First-principles data

Within DFT (r2SCAN), Ir7Ge2Si2 (space group P3m1, #156) is found to have a density of states within about 0.4 eV of the Fermi energy of 0.512 states/eV per atom.